We ran DFT-LDA on an indium atom occupying a mercury lattice site in ordered Hg₀.₅Zn₀.₅Se (space group R3m, #160) (in-plane biaxial strain of -1%, (0001) orientation (pseudocubic {111}), 1-in-7 substitution) and found that its calculated ε(lowest unoccupied) − ε(highest occupied) is 0.000 eV. When the (010) surface of Al2AsP (space group Pmc21) (6.8 Å film) is calculated with DFT (PBEsol), the ionization energy is 5.37 eV.